Simulation summary

We ran r2SCAN meta-GGA on cubic WNaO₃ and found that its density is 7.27 g/cm³, its energy above competing phases is 4 meV/atom, its cohesive energy is 5.80 eV/atom and its states at Fermi level is 0.19 per eV per atom. When cubic Al₇Cu₁₆Zr₆ in Fm3̄m is calculated with r2SCAN meta-GGA, the density is 6.97 g/cm³, the energy above competing phases is -35 meV/atom, the cohesive energy is 4.58 eV/atom and the states at Fermi level is 0.39 per eV per atom. When Fe4Co5 in I4/mmm is calculated with r2SCAN meta-GGA, the density is 8.41 g/cm³, the energy above competing phases is 51 meV/atom, the cohesive energy is 4.84 eV/atom and the states at Fermi level is 0.60 per eV per atom. We ran r2SCAN meta-GGA on tetragonal Nb₅Sb₄ in I4/m and found that its density is 8.18 g/cm³, its energy above competing phases is -24 meV/atom, its cohesive energy is 5.07 eV/atom and its states at Fermi level is 0.46 per eV per atom. As measured, it has a density of 8.17 g/cm³.